First-principles data

## Na3(CO3)2 in Pnnm
r2SCAN meta-GGA results
formation energy: -1.69 eV/atom

## barium indium osmium oxide Ba3In2OsO9 in Immm
r2SCAN meta-GGA results
formation energy: -2.23 eV/atom

## strontium copper silicide Sr3Cu2Si4 in C2/m
r2SCAN meta-GGA results
formation energy: -0.49 eV/atom

## hafnium iron phosphide HfFe2P2 in P-3m1
r2SCAN meta-GGA results
formation energy: -0.73 eV/atom